| Formula | Space group | System | Method | Remark | Result |
|---|---|---|---|---|---|
| Ni₄B₃ | C2/c, #15 | r2SCAN structure, axes b < a < c | LAK + Boltzmann transport with a constant mean free path | the same calculation in r2SCAN missed its lab check; a component's sign depends on the scattering that is assumed | orientationally averaged weak-field ordinary Hall coefficient at 295 K 1.08 ×10⁻¹⁰ m³/C |
| V₃CP | Cmcm, #63 | r2SCAN structure, axes a < c < b | r2SCAN + Boltzmann transport with a constant relaxation time | this method missed its lab check on Hall coefficients for a constant mean free path; so anisotropic that a polycrystal's value can lie far from the mean | low-field ordinary Hall constant at 295 K for a field applied along the a direction (positive if hole-like) -4.28 ×10⁻¹⁰ m³/C; ordinary Hall coefficient R_0 at 295 K in a weak field parallel to b (negative for electron-like carriers) -1.81 ×10⁻¹⁰ m³/C; normal Hall coefficient at 295 K in a weak magnetic field parallel to c (negative for n-type conduction) -1.67 ×10⁻¹⁰ m³/C; orientationally averaged weak-field ordinary Hall coefficient at 295 K -2.59 ×10⁻¹⁰ m³/C |